{"formula": "LiAg2PaS4", "sg": "P2/m", "xc": "r2SCAN meta-GGA", "hole band mass in a direction inclined at 20° to [100] [m_e]": 0.30, "hole effective mass along b [m_e]": 1.1, "mh* (20° from c*) [m_e]": 1.1}
{"formula": "SrCaHgP2", "sg": "Cmc21", "xc": "r2SCAN+rVV10", "shortest Hg–P distance [Å]": 2.59, "shortest Ca–P distance [Å]": 2.85, "shortest Sr–P distance [Å]": 3.04}